Computed values

Calculations on indium monoselenide in R3m (under biaxial strain of +1.5% in the (0001) plane) with PBE+D3(BJ) yield an ε⊥ (normal to the (0001) plane) of -1.215 %.
With PBEsol, we obtain for TaMn6Al3As3 in P-6m2 (under biaxial strain of -3.6% in the (0001) plane) an ε⊥ (normal to the (0001) plane) of 1.073 %.
With r2SCAN+D3(BJ), we obtain for ordered In0.25Ga0.75S in P3m1 (under biaxial strain of -1% in the (0001) plane) an ε⊥ (normal to the (0001) plane) of 0.541 %.
With r2SCAN, we obtain for ilmenite-type manganese metastannate in R-3 (under biaxial strain of -1.5% in the (0001) plane) an ε⊥ (normal to the (0001) plane) of 1.562 %.
With PBEsol, we obtain for Ga3V3N8 in P-6 (under biaxial strain of -1% in the (0001) plane) an ε⊥ (normal to the (0001) plane) of 0.767 %.
With PBE+D3(BJ), we obtain for TaWS2Se2 in P3m1 (under biaxial strain of +1.5% in the (0001) plane) an ε⊥ (normal to the (0001) plane) of -0.373 %.
With r2SCAN, we obtain for Sn7Si in P3m1 (-0.75% biaxial strain in the (0001) plane) an ε⊥ (normal to the (0001) plane) of 0.316 %.
Calculations on NiZn5O6 in P3m1 (+1% biaxial strain in the (0001) plane) with PBEsol yield an ε⊥ (normal to the (0001) plane) of -1.234 %.
Calculations on HfWCSi in R3m (under biaxial strain of -1.6% in the (0001) plane) with r2SCAN yield an ε⊥ (normal to the (0001) plane) of 1.907 %.
With PBE, we obtain for dihafnium sulfide in P6_3/mmc (under biaxial strain of -2.4% in the (0001) plane) an ε⊥ (normal to the (0001) plane) of 1.705 %.
Calculations on ordered MgS0.5Te0.5 in P3m1 (under biaxial strain of -1% in the (0001) plane) with PBEsol yield an ε⊥ (normal to the (0001) plane) of 1.069 %.
With LDA, we obtain for VW2N3 in R32 (-1.2% biaxial strain in the (0001) plane) an ε⊥ (normal to the (0001) plane) of 0.648 %.
With PBEsol, we obtain for Co2Pd2Mn in R3m (under biaxial strain of -2.4% in the (0001) plane) an ε⊥ (normal to the (0001) plane) of 1.743 %.
Calculations on hcp Mg in P63/mmc (+2% biaxial strain in the (0001) plane) with PBEsol yield an ε⊥ (normal to the (0001) plane) of -0.949 %.
With PBEsol, we obtain for CdZnO2 in P3m1 (-1.5% biaxial strain in the (0001) plane) an ε⊥ (normal to the (0001) plane) of 1.432 %.
Calculations on barium zincate in P3_121 (under biaxial strain of +0.75% in the (0001) plane) with PBE yield an ε⊥ (normal to the (0001) plane) of -0.752 %.
With PBE+D3(BJ), we obtain for WMoS4 in P-6m2 (+4.5% biaxial strain in the (0001) plane) an ε⊥ (normal to the (0001) plane) of -1.395 %.
With r2SCAN+D3(BJ), we obtain for W2MoS6 in P3m1 (under biaxial strain of +1.5% in the (0001) plane) an ε⊥ (normal to the (0001) plane) of -0.768 %.
Calculations on Ba2Hf2P3Cl3 in P-6m2 (under biaxial strain of -4.5% in the (0001) plane) with PBEsol yield an ε⊥ (normal to the (0001) plane) of 2.190 %.
Calculations on Hf3S2Se3Te in P3m1 (under biaxial strain of +2.4% in the (0001) plane) with r2SCAN+D3(BJ) yield an ε⊥ (normal to the (0001) plane) of -1.158 %.
With PBE+D3(BJ), we obtain for TiSnS3Se in P3m1 (under biaxial strain of -4.5% in the (0001) plane) an ε⊥ (normal to the (0001) plane) of 2.787 %.
Calculations on TaW3S6Te2 in P-6m2 (under biaxial strain of +1.5% in the (0001) plane) with PBE+D3(BJ) yield an ε⊥ (normal to the (0001) plane) of -0.445 %.